Computed values

HSE06 predicts that O interstitial near the amorphous ZrO₂/amorphous Al₂O₃ interface (within amorphous ZrO₂, 3.2 Å off interface 2, attached to 2 O in charge state q = +2, to 3 Zr in charge state q = -2) (remark: one site in one model; this method missed its lab check) has a transition level above valence band of amorphous ZrO2 (+1/0) of 1.24 eV, a transition level below conduction band of amorphous ZrO2 (+1/0) of 3.83 eV, a transition level above valence band of amorphous Al2O3 (+1/0) of 0.85 eV, a transition level below conduction band of amorphous Al2O3 (+1/0) of 4.58 eV, a transition level above valence band of amorphous ZrO2 (0/-2) of 1.80 eV and a transition level below conduction band of amorphous ZrO2 (0/-2) of 3.27 eV.